| crystal | space group | system | functional | remark | result |
|---|---|---|---|---|---|
| Au | Fm-3m | free-standing 1.19 nm thick (111) film, 5 atomic layers, with 6.8 Cl atoms/nm² adsorbed in an ordered layer on the top face, 300 K, current along [1-21] | RPBE on rescaled r2SCAN geometries | not checked against measurements; the adsorbed atoms are so close that they probably repel and overlap | ballistic conductance normalised to width 11.4 G₀/nm; ballistic conductance per unit cross-sectional area 0.731 ×10¹⁵ S/m²; ratio of ballistic conductance per cross-sectional area to that of the bulk 0.874; conductivity relative to bulk at the same constant relaxation time 0.679; G_bal/G_bal,clean along the same crystal direction 0.878 |
| tetragonal TaAs | I4₁md | self-supporting film (orientation (001), thickness 0.59 nm), thickness: 4 atomic layers, termination: asymmetric (Ta on top), top-side adsorbate: ordered H at 8.4 atoms/nm², temperature: 300 K, transport axis: in-plane <100> with the lower conductance | PBEsol + non-self-consistent spin-orbit coupling on rescaled r2SCAN geometries | not checked against measurements; functionals differ widely on its moments; run without spin, though it may be magnetic | ballistic conductance per unit width for a Fermi level shift of -0.2 eV 3.05 G₀/nm; ballistic conductance per unit width for a Fermi level shift of -0.1 eV 3.22 G₀/nm; ballistic conductance per unit width for a Fermi level shift of +0.1 eV 3.16 G₀/nm; ballistic conductance per unit width for a Fermi level shift of +0.2 eV 2.08 G₀/nm |
| cubic Ag | Fm3̄m | self-supporting film (orientation (111), thickness 0.71 nm), 3 atomic layers thick, top surface covered by an ordered fluorine overlayer at 6.9 atoms nm⁻², T = 300 K, current ∥ [12̄1] | PBEsol on rescaled r2SCAN geometries | not checked against measurements | ballistic conductance per unit width for a Fermi level shift of -0.2 eV 6.69 G₀/nm; ballistic conductance per unit width for a Fermi level shift of -0.1 eV 6.74 G₀/nm; ballistic conductance per unit width for a Fermi level shift of +0.1 eV 6.37 G₀/nm; ballistic conductance per unit width for a Fermi level shift of +0.2 eV 6.71 G₀/nm |
| AuAl2 | Fm-3m | free-standing 0.69 nm thick (111) film, 6 atomic layers, both faces Al-terminated and cut 0.87 Å above the next Au layer, 300 K, current along [1-21] | DFT (r2SCAN) | not checked against measurements | ballistic conductance normalised to width 7.50 G₀/nm; ballistic conductance per unit cross-sectional area 0.838 ×10¹⁵ S/m²; ratio of ballistic conductance per cross-sectional area to that of the bulk 1.13; conductivity relative to bulk at the same constant relaxation time 0.776 |
| orthorhombic HfSi₂ | Cmcm | self-supporting film (orientation (110), thickness 1.18 nm), atomic layers: 20, termination: Si on both faces, as-cut spacing to next Si layer: 0.38 Å, temperature: 300 K, transport direction: [11̄0] | PBEsol + non-self-consistent spin-orbit coupling on rescaled r2SCAN geometries | not checked against measurements | ballistic conductance per unit width for a Fermi level shift of -0.2 eV 2.97 G₀/nm; ballistic conductance per unit width for a Fermi level shift of -0.1 eV 2.91 G₀/nm; ballistic conductance per unit width for a Fermi level shift of +0.1 eV 3.58 G₀/nm; ballistic conductance per unit width for a Fermi level shift of +0.2 eV 3.01 G₀/nm |
| hexagonal Ru | P6₃/mmc | self-supporting film (orientation (101̄0), thickness 1.17 nm), 10-layer slab, Ru-terminated on both sides with an as-cut outer interlayer spacing of 0.78 Å, ordered H adlayer on the top surface at 8.7 atoms/nm², transport along [0001] at 300 K | RPBE on rescaled r2SCAN geometries | not checked against measurements; functionals differ widely on its moments | ballistic conductance normalised to width 14.2 G₀/nm; ballistic conductance per unit cross-sectional area 0.930 ×10¹⁵ S/m²; ratio of ballistic conductance per cross-sectional area to that of the bulk 0.564; conductivity relative to bulk at the same constant relaxation time 0.308; relative contribution of the majority spin channel to the total ballistic conductance 51 %; G_bal/G_bal,clean along the same crystal direction 0.851 |
| cubic CoSi₂ | Fm3̄m | self-supporting film (orientation (100), thickness 1.24 nm), 9 atomic planes, Si termination on each side, ordered O adsorption on the top surface at 7.1 atoms nm⁻², [001] transport at 300 K | DFT (r2SCAN) | not checked against measurements; magnetic here, unlike the bulk, perhaps spuriously | ballistic conductance per unit width for a Fermi level shift of -0.2 eV 9.72 G₀/nm; ballistic conductance per unit width for a Fermi level shift of -0.1 eV 9.54 G₀/nm; ballistic conductance per unit width for a Fermi level shift of +0.1 eV 8.45 G₀/nm; ballistic conductance per unit width for a Fermi level shift of +0.2 eV 8.13 G₀/nm |
| orthorhombic PtSi | Pnma | self-supporting film (orientation (001), thickness 1.79 nm), 24 atomic layers thick, terminated on each side by Si 0.66 Å above the next Pt plane before relaxation, current in the [010] direction at 300 K | PBEsol + non-self-consistent spin-orbit coupling on rescaled r2SCAN geometries | not checked against measurements | ballistic conductance per unit width for a Fermi level shift of -0.2 eV 10.8 G₀/nm; ballistic conductance per unit width for a Fermi level shift of -0.1 eV 10.6 G₀/nm; ballistic conductance per unit width for a Fermi level shift of +0.1 eV 9.68 G₀/nm; ballistic conductance per unit width for a Fermi level shift of +0.2 eV 9.46 G₀/nm |
| hexagonal Al₃Ir | P6₃/mmc | self-supporting film (orientation (112̄0), thickness 0.85 nm), 4 atomic layers thick, [0001] transport direction, T = 300 K | PBEsol + non-self-consistent spin-orbit coupling on rescaled r2SCAN geometries | not checked against measurements | ballistic conductance normalised to width 2.83 G₀/nm; ballistic conductance per unit cross-sectional area 0.257 ×10¹⁵ S/m²; ratio of ballistic conductance per cross-sectional area to that of the bulk 0.678; conductivity relative to bulk at the same constant relaxation time 0.447 |
| orthorhombic TiSi₂ | Fddd | self-supporting film (orientation (111), thickness 0.87 nm), a < b < c setting, 14 atomic layers, Si-terminated on both faces with the cut 0.28 Å above the next Si layer, ordered F adlayer of 4.4 atoms/nm² on the top face, 300 K, current along [101̄] | RPBE on rescaled r2SCAN geometries | not checked against measurements | ballistic conductance per unit width for a Fermi level shift of -0.2 eV 3.80 G₀/nm; ballistic conductance per unit width for a Fermi level shift of -0.1 eV 3.88 G₀/nm; ballistic conductance per unit width for a Fermi level shift of +0.1 eV 3.75 G₀/nm; ballistic conductance per unit width for a Fermi level shift of +0.2 eV 3.48 G₀/nm |
| orthorhombic Cu₃Al | Pmmn | self-supporting film (orientation (100), thickness 1.26 nm), a shorter than b, 6 atomic layers, 300 K, current along [001] | DFT (r2SCAN) | not checked against measurements | ballistic conductance per unit width for a Fermi level shift of -0.2 eV 12.4 G₀/nm; ballistic conductance per unit width for a Fermi level shift of -0.1 eV 13.0 G₀/nm; ballistic conductance per unit width for a Fermi level shift of +0.1 eV 14.6 G₀/nm; ballistic conductance per unit width for a Fermi level shift of +0.2 eV 14.1 G₀/nm |
| cubic Nb₃Al | Pm3̄n | self-supporting film (orientation (111), thickness 0.64 nm), thickness 9 atomic layers, two Al-terminated surfaces, T = 300 K, I ∥ [12̄1] | RPBE on rescaled r2SCAN geometries | not checked against measurements | ballistic conductance per unit width for a Fermi level shift of -0.2 eV 3.65 G₀/nm; ballistic conductance per unit width for a Fermi level shift of -0.1 eV 3.32 G₀/nm; ballistic conductance per unit width for a Fermi level shift of +0.1 eV 2.43 G₀/nm; ballistic conductance per unit width for a Fermi level shift of +0.2 eV 2.34 G₀/nm |